{"compound": "Pd8Ga2Sn", "space_group": "Immm", "method": "DFT (r2SCAN)", "E_f [eV atom⁻¹]": -0.5}
{"compound": "Sr2YPaAs4", "space_group": "P2/m, #10", "method": "r²SCAN+rVV10", "E_f [eV atom⁻¹]": -1.5}
{"compound": "Sc8As3Se4S", "space_group": "R-3m", "method": "DFT (r2SCAN)", "E_f [eV atom⁻¹]": -1.8}
{"compound": "TlYCrBr6", "space_group": "C2, #5", "method": "r²SCAN+U+rVV10", "E_f [eV atom⁻¹]": -1.5}
{"compound": "Sr3Pt2Sn4", "space_group": "C2/m", "method": "DFT (r2SCAN)", "E_f [eV atom⁻¹]": -0.8}
{"compound": "Cu3Fe4CmO12", "space_group": "Im-3, #204", "method": "r²SCAN+U", "E_f [eV atom⁻¹]": -1.6}
{"compound": "ScRhZn4", "space_group": "F-43m, #216", "method": "DFT (r2SCAN)", "E_f [eV atom⁻¹]": -0.5}
{"compound": "Tl2Rh2US6", "space_group": "C2/m", "method": "DFT (r2SCAN)", "E_f [eV atom⁻¹]": -0.9}
{"compound": "WPtCu", "space_group": "P4/nmm, #129", "method": "DFT (r2SCAN)", "E_f [eV atom⁻¹]": -0.2}
{"compound": "Ti3FeAs2", "space_group": "P-4m2, #115", "method": "DFT (r2SCAN)", "E_f [eV atom⁻¹]": -0.8}
{"compound": "LaPd4Pt2", "space_group": "I4/mmm", "method": "DFT (r2SCAN)", "E_f [eV atom⁻¹]": -0.6}
{"compound": "Co2PuI8", "space_group": "P-1, #2", "method": "r²SCAN+U+rVV10", "E_f [eV atom⁻¹]": -0.6}
{"compound": "Ni9Ga2Sn", "space_group": "P4/mmm, #123", "method": "DFT (r2SCAN)", "E_f [eV atom⁻¹]": -0.2}
{"compound": "CsAgPb2Cl7", "space_group": "I-4m2, #119", "method": "r²SCAN+rVV10", "E_f [eV atom⁻¹]": -1.3}
{"compound": "Ba4La3F17", "space_group": "P1, #1", "method": "DFT (r2SCAN)", "E_f [eV atom⁻¹]": -4.4}
{"compound": "Sc3Ni2Ga7", "space_group": "Cmmm", "method": "DFT (r2SCAN)", "E_f [eV atom⁻¹]": -0.6}
{"compound": "K3Ru2O6", "space_group": "R3, #146", "method": "DFT (r2SCAN)", "E_f [eV atom⁻¹]": -1.5}
{"compound": "CoCuZnGa", "space_group": "P4mm", "method": "DFT (r2SCAN)", "E_f [eV atom⁻¹]": -0.1}
{"compound": "KTlSeO3", "space_group": "P-3m1, #164", "method": "DFT (r2SCAN)", "E_f [eV atom⁻¹]": -1.3}
{"compound": "CsSnPO4", "space_group": "Pnma, #62", "method": "DFT (r2SCAN)", "E_f [eV atom⁻¹]": -2.2}
{"compound": "Cs2VOF5", "space_group": "I4mm, #107", "method": "DFT (r2SCAN)", "E_f [eV atom⁻¹]": -3.1}
{"compound": "LiMg4PdAu2", "space_group": "R-3m", "method": "DFT (r2SCAN)", "E_f [eV atom⁻¹]": -0.6}
{"compound": "LiPd2Sn2", "space_group": "P-3m1, #164", "method": "DFT (r2SCAN)", "E_f [eV atom⁻¹]": -0.6}
{"compound": "LiBrF4", "space_group": "I-4, #82", "method": "DFT (r2SCAN)", "E_f [eV atom⁻¹]": -1.7}
{"compound": "KTl2PuF6", "space_group": "C2/m, #12", "method": "DFT (r2SCAN)", "E_f [eV atom⁻¹]": -3.0}
{"compound": "actinium dihydride (AcH2)", "space_group": "Fm-3m, #225", "method": "DFT (r2SCAN)", "E_f [eV atom⁻¹]": -0.7}
{"compound": "YMgRh4Sb2", "space_group": "R-3m, #166", "method": "DFT (r2SCAN)", "E_f [eV atom⁻¹]": -0.7}
{"compound": "Y5AuAl4", "space_group": "P4/mmm, #123", "method": "DFT (r2SCAN)", "E_f [eV atom⁻¹]": -0.5}
{"compound": "Sc3AuO", "space_group": "P4/mbm", "method": "DFT (r2SCAN)", "E_f [eV atom⁻¹]": -1.8}
{"compound": "Sr2Ir2Ga", "space_group": "C2/c, #15", "method": "DFT (r2SCAN)", "E_f [eV atom⁻¹]": -0.5}
{"compound": "BaIn2O4", "space_group": "Pnma", "method": "DFT (r2SCAN)", "E_f [eV atom⁻¹]": -2.2}
{"compound": "Ba3ScNb2O9", "space_group": "P-3m1, #164", "method": "DFT (r2SCAN)", "E_f [eV atom⁻¹]": -3.3}